We ran r²SCAN+rVV10 on Tl2TiBr6 [P4/mnc] and found that its reaction energy for loss of bromine as a solid is 1.36 eV per atom and its first-step mass loss due to Br release is 8.5 %.
When monoclinic potassium hexabromostannate(IV) is calculated with r²SCAN+rVV10, the reaction energy for loss of bromine as a solid is 0.88 eV per atom and the first-step mass loss due to Br release is 23.6 %.